First-principles data

According to r2SCAN on HSE06 geometries, a Mn-on-Zr substitution in m-ZrO₂ (charge 0, spin 3/2, about C1 symmetry, nucleus: Mn with 6 O at 1.84 to 2.16 Å, part of the defect and with the most spin) (remark: transition-metal guests' couplings missed their lab check; the orbital term is left out, and may be large) has a ⁵⁵Mn isotropic hyperfine coupling constant of -109 MHz and a dipolar part T of the ⁵⁵Mn hyperfine interaction (A∥ = a_iso + 2T) of 4.52 MHz.